1. Ca1 Sb3 Se6 [P2_1/m]: r²SCAN+rVV10 ΔH_f -0.63 eV/atom
2. Bi1 Cr1 O6 Ti1 [P4_2nm]: r²SCAN+U shifted to the HSE06 gap calculated energy difference ΔE (absorption onset minus band gap) 0.31 eV, direct optical absorption onset E_onset at 10 μm⁻¹ 3.22 eV, direct absorption coefficient at 589 nm 0.17 per μm, photovoltaic efficiency limit of a 0.5 μm film from direct optical transitions 15.3 %